Simulation summary

compound & space group & functional & conduction-band effective mass [m₀] \\
\hline
Rb3LaAc2S6 & C2/m & r2SCAN+rVV10 & 0.63 \\